{"compound": "amorphous Ga-Zn-O with Ga:Zn = 5:1", "system": "Ga atom (bonded to 5 O at 1.92 to 1.97 Å), defect-free, quenched sample 4", "method": "HSE06 on r²SCAN geometries", "remark": "such values missed their lab check; a learned potential made the glass", "quadrupole interaction constant C_Q of the ⁷¹Ga nucleus [MHz]": 22.8}